the F<sub>4</sub>LaRb(11-20) surface (space group R-3m, no. 166) (8.3 Å film) was studied in DFT-LDA, where its ionization potential equals 7.29 eV.
Within PBE0@PBE, a sheet of SbAsI6 (space group R3) (1 layer) is found to have an ionization potential of 6.81 eV.
Within optB86b-vdW, a sheet of Hf2PS2Cl (space group Pm) (1 layer) (remark: doubtful) is found to have an ionization potential of 5.49 eV.
the InLiO<sub>2</sub>(11-20) surface (space group R-3m, no. 166) (6.4 Å film) was studied in r2SCAN meta-GGA, where its ionization potential equals 5.77 eV.